Computed values

Q: What does PET-OMat-S (machine-learned potential) give for ScTi$_{2}$InC (space group P4/mmm, no. 123)?
A: The volume per atom is 16 Å^3/atom.